Computed values

We ran r2SCAN on an In atom (bonded to 6 O; 2.71 Å from the defect) at interstitial H (charge +1; as a hydroxyl; nearest metals Ga at 2.5 Å, In at 2.7 Å, Zn at 2.8 Å, Ga at 3.1 Å and In at 3.1 Å) in amorphous phase of In-Ga-Zn-O with 3:2:1 cation stoichiometry (remark: not checked against measurements; a learned potential made the glass; includes a lasting rearrangement of the glass; without the cell's charged background, about 0.2 eV higher per unit of positive charge; with the core hole its sign may differ) and found that its In 1s XPS binding energy shift (initial-state approximation) referenced to the mean of all In sites in the defect-free film is -0.17 eV and its initial-state In 1s core-level shift (CLS) from the same atom's binding energy in the pristine structure is -0.01 eV.